[optPBE-vdW] Ca2Zn4In3Ga (P-4m2), neutral Ca-on-In antisite (5-fold site), 30-atom cell: density of states within about 0.4 eV of the Fermi energy = 0.368 states/eV per atom
[HSE] Ni4Cu3Zn (No. 139): density of states within about 0.4 eV of the Fermi energy = 0.497 states/eV per atom